Calculated properties

hexagonal Ta₄Mo₃ (P6/mmm) / PET-MAD-S 1.6 (machine-learned potential) / C44 87.85 GPa / ν_VRH 0.302 / longitudinal sound velocity vl (polycrystalline) 4.958 km/s / aggregate shear-wave velocity VS 2.643 km/s / Debye temperature (elastic) 340.6 K
tetragonal Pb₄CaO₅ (I4/m) / MACE-MPA-0 (machine-learned potential) / C44 28.38 GPa / ν_VRH 0.307 / longitudinal sound velocity vl (polycrystalline) 3.078 km/s / aggregate shear-wave velocity VS 1.624 km/s / Debye temperature (elastic) 201.9 K
Nb2GaAl3 (R-3m) / BEEF-vdW / C44 87.82 GPa / ν_VRH 0.243 / longitudinal sound velocity vl (polycrystalline) 6.614 km/s / aggregate shear-wave velocity VS 3.851 km/s / Debye temperature (elastic) 506.4 K
CoRuAl (I4mm) / MACE-MPA-0 (machine-learned potential) / C44 127.5 GPa / ν_VRH 0.279 / longitudinal sound velocity vl (polycrystalline) 5.591 km/s / aggregate shear-wave velocity VS 3.094 km/s / Debye temperature (elastic) 442.6 K
LaYGeN2O2 (P3m1) / MACE-MPA-0 (machine-learned potential) (remark: doubtful: the cell is unstable against strain in DFT) / C44 1.23 GPa / ν_VRH 0.427
rhombohedral cesium hexafluoroiodate(V) (CsIF₆) (R3̄) / PET-MAD-S 1.6 (machine-learned potential) / C44 4.67 GPa / ν_VRH 0.242 / longitudinal sound velocity vl (polycrystalline) 2.476 km/s / aggregate shear-wave velocity VS 1.444 km/s / Debye temperature (elastic) 179.4 K
In4AlP4As (I-4m2) / MACE-MPA-0 (machine-learned potential) / C44 41.00 GPa / ν_VRH 0.316 / estimated Vickers hardness (empirical correlation) 4.428 GPa / longitudinal sound velocity vl (polycrystalline) 4.974 km/s / aggregate shear-wave velocity VS 2.582 km/s / Debye temperature (elastic) 290.9 K
rhombohedral TlGa₃Al₃Sb₇ (R3m) / PET-OMat-S+D3(BJ) (machine-learned potential) / C44 22.36 GPa / ν_VRH 0.281 / longitudinal sound velocity vl (polycrystalline) 3.925 km/s / aggregate shear-wave velocity VS 2.165 km/s / Debye temperature (elastic) 231.1 K